Calculated properties

crystal  symmetry  case  method  elastic strain energy [meV/atom]  avg. in-plane stress (+ = tension) [GPa]
trigonal lanthanum yttriate  P3m1  (0001) in-plane biaxial strain of -1.5%  GGA-PBEsol  5.825  -4.182
trigonal Cs<sub>2</sub>La<sub>2</sub>SSe<sub>3</sub>  P3m1  (0001) in-plane biaxial strain of +1.5%  GGA-PBEsol  3.244  1.008